Simulation summary

amorphous InGaZnO4, O atom (bonded to 1 In and 2 Ga; 3.60 Å from the defect) at an O vacancy holding one H (charge +1; as H on metal; the missing O was bonded to 3 In and 1 Ga; nearest metals Ga at 1.9 Å, In at 2.2 Å, In at 2.4 Å, In at 2.6 Å and Ga at 3.6 Å) by r2SCAN (remark: not checked against measurements; a learned potential made the glass; without the cell's charged background, about 0.2 eV higher per unit of positive charge; with the core hole its sign may differ) -> initial-state ΔBE(O 1s) vs. the O mean in the defect-free film 0.26 eV, O 1s binding energy shift in the initial-state approximation, relative to the same atom without the defect 0.14 eV